{"formula": "RhCo3P", "sg": "Pm-3m, No. 221", "xc": "SCAN+rVV10", "electronic density of states near the Fermi level (within about 0.2 eV) [states/eV per atom]": 1.338, "electron spin polarization in an energy window around E_F [%]": -80.57, "largest on-site spin moment [μB]": 1.631}
{"formula": "Mg5Pd4Pt", "sg": "P4/mmm, No. 123", "xc": "HSE", "remark": "doubtful", "electronic density of states near the Fermi level (within about 0.2 eV) [states/eV per atom]": 0.229}
{"formula": "body-centered cubic Sn", "xc": "GGA-PBEsol", "electronic density of states near the Fermi level (within about 0.2 eV) [states/eV per atom]": 0.568, "average v_F [10⁵ m/s]": 15.03}
{"formula": "Rb2LiCdF6", "sg": "Fm-3m, No. 225", "case": "+0.5% biaxial strain in the (001) plane", "xc": "r²SCAN", "electronic density of states near the Fermi level (within about 0.2 eV) [states/eV per atom]": 0.732, "energy difference ΔE with respect to the unstrained lattice [meV per atom]": 0.055, "mean biaxial stress (tension positive) [GPa]": 0.364}
{"formula": "Ni3AuSn2Sb", "sg": "Cm", "case": "+3% biaxial strain in the (001) plane, other dimensions held", "xc": "GGA-PBEsol", "electronic density of states near the Fermi level (within about 0.2 eV) [states/eV per atom]": 0.503, "energy difference ΔE with respect to the unstrained lattice [meV per atom]": 22.71, "mean biaxial stress (tension positive) [GPa]": 6.570}
{"formula": "Pt2GeSi2", "sg": "P6_3/mmc, No. 194", "case": "on the lattice of Pt2SnSi2", "xc": "HSE03+SOC", "electronic density of states near the Fermi level (within about 0.2 eV) [states/eV per atom]": 0.295}
{"formula": "WTaSe4", "sg": "Cmm2, No. 35", "xc": "rSCAN", "electronic density of states near the Fermi level (within about 0.2 eV) [states/eV per atom]": 0.438}
{"formula": "Ca2WInO6", "sg": "Fm-3m, No. 225", "case": "on the lattice of Ba2WInO6", "xc": "GGA-PBEsol", "remark": "doubtful: the average over energy may be far from the value at the Fermi level itself, and can even change the other way", "electronic density of states near the Fermi level (within about 0.2 eV) [states/eV per atom]": 0.726}
{"formula": "Ti4GaSiC2", "sg": "P-6m2", "xc": "r²SCAN+SOC", "electronic density of states near the Fermi level (within about 0.2 eV) [states/eV per atom]": 0.344}
{"formula": "Sn3Ni2", "sg": "P-3m1, No. 164", "xc": "rSCAN", "electronic density of states near the Fermi level (within about 0.2 eV) [states/eV per atom]": 0.511}
{"formula": "Sc4AgGa2In", "sg": "R-3m, No. 166", "case": "at 4 GPa", "xc": "v2-sregTM", "electronic density of states near the Fermi level (within about 0.2 eV) [states/eV per atom]": 0.789}
{"formula": "Pd3Au", "sg": "Cmmm", "xc": "DFT-LDA", "electronic density of states near the Fermi level (within about 0.2 eV) [states/eV per atom]": 1.487, "average v_F [10⁵ m/s]": 2.770}
{"formula": "SmRuGe", "sg": "P4/nmm", "case": "on the lattice of SmFeGe", "xc": "r²SCAN", "electronic density of states near the Fermi level (within about 0.2 eV) [states/eV per atom]": 1.494, "electron spin polarization in an energy window around E_F [%]": 73.71, "largest on-site spin moment [μB]": 5.411}
{"formula": "In2Bi3Sb", "sg": "P-6m2, No. 187", "case": "-4.5% uniaxial strain along [0001]", "xc": "DFT-LDA", "remark": "doubtful: the k-mesh, or the interpolation on it, may be too coarse", "electronic density of states near the Fermi level (within about 0.2 eV) [states/eV per atom]": 0.447, "energy difference ΔE with respect to the unstrained lattice [meV per atom]": 24.69, "uniaxial stress (+ tensile, − compressive) [GPa]": -7.150}
{"formula": "TiPtAg2", "sg": "P21/m", "case": "on the lattice of TiPtCo2", "xc": "r²SCAN", "electronic density of states near the Fermi level (within about 0.2 eV) [states/eV per atom]": 0.538}
{"formula": "WAg3", "sg": "Pm-3m, No. 221", "xc": "WC", "electronic density of states near the Fermi level (within about 0.2 eV) [states/eV per atom]": 2.125, "average v_F [10⁵ m/s]": 1.775}
{"formula": "MoPt2-type VPt2", "xc": "DFT-LDA", "electronic density of states near the Fermi level (within about 0.2 eV) [states/eV per atom]": 0.685, "average v_F [10⁵ m/s]": 4.636}
{"formula": "HfTi2Te6", "sg": "P-31m", "case": "+2.4% biaxial strain in the (0001) plane", "xc": "optB88-vdW", "remark": "doubtful: the average over energy may be far from the value at the Fermi level itself, and can even change the other way", "electronic density of states near the Fermi level (within about 0.2 eV) [states/eV per atom]": 0.504}
{"formula": "Ni2Ge", "sg": "P6_3/mmc, No. 194", "case": "+1.6% uniaxial strain along [11-20]", "xc": "HSE", "electronic density of states near the Fermi level (within about 0.2 eV) [states/eV per atom]": 0.362}
{"formula": "Ca5Pt4", "sg": "C2/m, No. 12", "xc": "MGGAC", "remark": "doubtful", "electronic density of states near the Fermi level (within about 0.2 eV) [states/eV per atom]": 0.271}
{"formula": "Pd8Al", "sg": "I4/mmm", "case": "at 6 GPa", "xc": "HSE", "electronic density of states near the Fermi level (within about 0.2 eV) [states/eV per atom]": 0.686}
{"formula": "ScHf3C2Se2", "sg": "P3m1, No. 156", "xc": "mBEEF", "electronic density of states near the Fermi level (within about 0.2 eV) [states/eV per atom]": 0.305}
{"formula": "NbRuO4", "sg": "Cmmm", "case": "on the lattice of NbGeO4", "xc": "LAK", "electronic density of states near the Fermi level (within about 0.2 eV) [states/eV per atom]": 0.318, "electron spin polarization in an energy window around E_F [%]": -66.06, "largest on-site spin moment [μB]": 0.974}
{"formula": "Rh2Pd2SbAs", "sg": "P4mm, No. 99", "xc": "GGA-PBEsol", "electronic density of states near the Fermi level (within about 0.2 eV) [states/eV per atom]": 0.156}